Simulation summary

At the DFT (PBEsol) level, a film, in (10-10) orientation, of magnesium oxide MgO (~14 Å thick) shows an EA of 2.59 eV.

At the PBE0@PBE level, the (100) BAl2P2As surface (Imm2, No. 44) (3.7 Å thick film) shows an EA of 3.17 eV.

According to MACE-MPA-0 (machine-learned potential), the indium cadmium aluminum oxide InCdAlO4 (R3m, No. 160) has a volume per atom of 12.7 Å³ per atom.

At the DFT (PBE) level, Ge substituting for Al (next to 4 P) in In2Al2P3As (Pmm2) (1 in 8) shows a substitution energy of 1.95 eV.

At the DFT (PBEsol) level, the (001) surface of SnBi (Cmce) (6.5 Å film) shows a surface energy of 0.38 J m-2.

At the DFT (PBEsol) level, a Cl-for-O substitution (Cl_O) (site 3 of 3) in magnesium zinc oxide Mg4ZnO5 (R-3m, No. 166) (substituted fraction x = 1/20) (remark: doubtful) shows a total magnetization of the cell of 0.125 μ_B and a largest atomic spin magnetic moment of 0.016 μ_B.

According to r2SCAN+rVV10, the (11-20) surface plane of Ti-Cr-Fe-Ni compound Ti4CrFe2Ni (R3m, No. 160) (4.2 Å thick film) (remark: doubtful) has an average DOS within approximately ±0.2 eV of the Fermi level of 1.288 states/eV per atom.

According to GFN1-xTB (tight binding), a neutral Se vacancy (V_Se) (site 3 of 3) in a sheet of WSSe (27 atoms/cell) has a calculated largest spacing between adjacent energy levels near the Fermi level of 1.391 eV and a calculated highest occupied to lowest unoccupied eigenvalue gap of 1.391 eV.

At the r2SCAN meta-GGA level, Al2PSb (P3m1, No. 156) shows a volume per atom of 24.7 Å³ per atom.

According to DFT (PBEsol), the (110) zincblende HgSe surface (F-43m, No. 216) (13.1 Å thick film) has a surface energy of 0.20 J m-2.

At the r2SCAN+D3(BJ)-ATM level, a Mo-for-Nb substitution (Mo_Nb) in lutetium niobium selenide LuNbSe4 (P-6m2, No. 187) (-1% biaxial strain in the (0001) plane, 1/4 doping) (remark: doubtful: it includes the strain energy of another functional's geometry) shows a substitution energy of 0.87 eV.

At the DFT-LDA level, the (001) rocksalt LuBi surface (9.2 Å thick film) (remark: doubtful: it includes the strain energy of another functional's geometry) shows a surface energy of 0.69 J m-2.

According to DFT (PBE), the (001) B1 AgCl surface (8.4 Å thick film) has an average nearest-neighbour interatomic distance of 2.780 Å, a slab thickness d between the centres of the outermost atoms of 5.738 Å and a shortest nearest-neighbor distance of 2.755 Å.

According to DFT (PBE), the (110) surface of diamond cubic Si (Fd-3m) (5.8 Å film, hydrogen-capped) has a calculated minimum direct energy gap of 1.514 eV. In the lab, bulk Si (Fd-3m) shows a smallest direct gap of 3.4 eV (300 K).

According to DFT (PBE), the neutral H interstitial (H_i) in Ta-Nb-Ga compound TaNbGa6 (C2/m, No. 12) (relative to the pure elements, supercell of 24 atoms) has a ΔE_f of 1.13 eV.

At the r2SCAN meta-GGA level, the (0001) surface of hexagonal Na3Bi (P63/mmc) (14.4 Å film) shows an ionization potential (IP) of 2.87 eV.